Simulation summary

compound	theory	remark	E_segr vs the solute in its ground-state site in bulk Au (<0 = bound) [eV]
Ag diffusion along the Σ5 (310)[001] symmetric tilt grain boundary in fcc Au	r2SCAN	this method missed its lab check	-0.03